Computed values

HSE06 hybrid DFT run on InAl₃As₄ (indium aluminum arsenide) (P4̄3m), Cr atom occupying an Al lattice site (Cr_Al), chemically ordered alloy finished: nearest-neighbour Cr–As distance, charge state -2 = 2.53 Å, distance of the Cr atom from the lattice site, charge -2 = 0.01 Å